First-principles data

| compound | space group | case | method | refractive index n at 160 nm (below the direct band gap) | Δn at 160 nm (for hν < direct Eg) |
|---|---|---|---|---|---|
| BeSiO3 | Aem2 | gap: G0W0, wavelength: 160, thickness: 500 | r²SCAN with independent particles and G0W0's gap, at 160 nm | 1.63 | 0.009 |